Calculated properties

r2SCAN on HSE06 geometries run on diamond (C), O-O pair (OC–OC), charge -1, spin 1/2, about Cs symmetry, nucleus: O with 2 C at 1.37 Å, part of the defect, 2.61 Å from the atom with the most spin finished: ¹⁷O C_Q = -13.4 MHz, spin-up minus spin-down electron count in the atom's Voronoi cell = 0.025 electrons
r²SCAN run on interfacial diffusion of Co at the Rh(111)/β-Si₃N₄(0001) coincidence interface, matched at 25:3 surface cells, rotated by 30°, Si3N4 strained by 2% and 2% (remark: this method missed its lab check; an idealized interface) finished: activation energy for diffusion along [1̄01] (including any defect formation energy) = 2.58 eV, activation energy for diffusion along [12̄1] (including any defect formation energy) = 2.58 eV, change in diffusion activation energy from bulk to boundary (direction of lowest activation energy) = -0.86 eV, E_a,gb(min) − E_a,bulk + ΔE_seg = -1.20 eV
r2SCAN+rVV10 run on BaF2(111), reaction Ba* + 2 F* + CO(g) → Ba vacancy + BaF2(CO)(g) at a top Ba atom (originally bonded to 7 F), 1.48 nm² cell (remark: not checked against measurements) finished: energy change of the overall reaction per etched atom = 5.73 eV
DD-RSH-CAM run on Al₈SbAs₇ (#216), Sb-site Si (SiSb), an ordered alloy (remark: may be too deep; this method missed its lab check) finished: (0/−) acceptor level above the valence band = 0.37 eV, (0/−) acceptor level below the conduction band = 1.41 eV